Calculated properties

Task: estimate the PBEsol result for a single W adatom on the Ru(0001) surface whose outermost layer is one-quarter Sn (remark: the added element's arrangement is assumed).
Answer: d_TS(ad–Ru), shortest, lowest-barrier hop 2.19 Å, adatom height at the transition state of the easiest hop, relative to the clean surface's outermost atom 1.18 Å, Bader partial charge at the lowest-barrier hop's transition state 0.36 e and absolute Hirshfeld spin moment of the adatom at the saddle point of the easiest hop 0.00 μB